Al₁₁FeLa (P1̄, triclinic), V(Al)× (next to 8 Al and 2 Fe), supercell of 26 atoms
functional: OFR2
density of states within about 0.4 eV of the Fermi level: 0.467 states/eV per atom

titanium trifluoride (Pm3̄m, cubic)
functional: BLYP
density of states within about 0.4 eV of the Fermi level: 0.559 states/eV per atom
spin polarisation near the Fermi level: 92.58 %
largest spin moment on one atom: 0.900 μB

CuRhIrBa (R3m, rhombohedral), In(Ir), site fraction 1/8
functional: PBEsol
density of states within about 0.4 eV of the Fermi level: 0.822 states/eV per atom
spin polarisation near the Fermi level: -3.02 %
largest spin moment on one atom: 0.167 μB

Ga₂ZnRuSc₄ (R3̄m, rhombohedral), Ir(Ru), site fraction 1/4
functional: HSE12s
density of states within about 0.4 eV of the Fermi level: 0.357 states/eV per atom

In₃Au₃Ni₃Pd (P3m1, trigonal)
functional: r²SCAN
density of states within about 0.4 eV of the Fermi level: 0.511 states/eV per atom

TiZrTe₃ (P1̄, triclinic)
functional: HSE06
density of states within about 0.4 eV of the Fermi level: 0.325 states/eV per atom

Ti5TaIr2 (P-4m2)
functional: r²SCAN+rVV10
density of states within about 0.4 eV of the Fermi level: 1.087 states/eV per atom

La3Al2Ga2 (Immm)
functional: PBEsol
density of states within about 0.4 eV of the Fermi level: 0.965 states/eV per atom
shear modulus (Hill average): 22.98 GPa
Young's modulus (Hill average): 60.26 GPa
highest zone-centre vibration of the computed cell: 310.5 cm⁻¹
energy of mixing from La3Ga4 and La3Al4 in the Immm structure: 0.436 meV/atom
Poisson's ratio (Hill average): 0.311

Sc₄CSe₃ (Cmmm, orthorhombic)
functional: r²SCAN+SOC
density of states within about 0.4 eV of the Fermi level: 0.349 states/eV per atom

YPd3Ga4 (P4/mmm)
functional: r²SCAN
density of states within about 0.4 eV of the Fermi level: 0.452 states/eV per atom

MoWTi₂S₈ (Imm2, orthorhombic), Hᵢ×, supercell of 24 atoms
functional: rVV10
remark: doubtful: the average over energy may be far from the value at the Fermi level itself, and can even change the other way
density of states within about 0.4 eV of the Fermi level: 0.290 states/eV per atom

Ta3Mo3Si8 (Amm2)
functional: r²SCAN
density of states within about 0.4 eV of the Fermi level: 0.299 states/eV per atom
energy of mixing from Mo3Si4 and Ta3Si4 in the I4/mmm structure: 4.982 meV/atom